Computed values

Q: What does Boltzmann equation in r²SCAN+U give for Co₃FeLi₄O₁₆P₄ [Pm, No. 6]?
A: The share of the lattice thermal conductivity that is tunnelling between modes at 300 K by the Boltzmann equation in r2SCAN+U is 17.95 % and the mean width of the phonons, as a share of their frequency, at 300 K by the Boltzmann equation in r2SCAN+U is 4.29 %.

Q: What does AMSET without the carriers' screening of phonons (r²SCAN's bands fitted to HSE06's, with spin-orbit coupling) give for kesterite Ag2ZnGeS4 [I-4]?
A: The share of polar phonons in the pure crystal's scattering of holes at 600 K is 83 %, the ratio of the best axis's peak power factor with holes at 600 K by AMSET to the worst axis's at that doping is 1.6, the peak power factor with holes at 600 K by AMSET along the best axis is 12.5 μW/(cm K²), the conductivity with 10¹⁹ holes per cm³ at 600 K by AMSET is 8 S/cm and the mobility with 10¹⁹ holes per cm³ at 600 K by AMSET is 5 cm²/(V s).

Q: What does Boltzmann equation in r²SCAN+rVV10 give for CuPt-ordered AsGa₂P?
A: The share of the lattice thermal conductivity that is tunnelling between modes at 300 K by the Boltzmann equation in r2SCAN is 0.19 %, the ratio of the best direction's lattice thermal conductivity to the worst's at 300 K by the Boltzmann equation in r2SCAN is 1.09, the lattice thermal conductivity in its worst direction at 300 K by the Boltzmann equation in r2SCAN is 40.50 W/(m K), the mean width of the phonons, as a share of their frequency, at 300 K by the Boltzmann equation in r2SCAN is 0.57 % and the mean lattice thermal conductivity at 300 K by the Boltzmann equation in r2SCAN is 43.02 W/(m K).
Experiment gives GaP0.5As0.5 (alloy, F-43m) a thermal conductivity of 0.14 W/(cm K), or 14 W/(m K) (polycrystal, 273 K, Te-, Se- or Si-doped, n = 2-4e18 cm-3).

Q: What does GW (G0W0@r²SCAN) give for calcium bismuth tantalate [I4/mmm, No. 139] (start: r²SCAN)?
A: The theoretical band gap is 3.73 eV.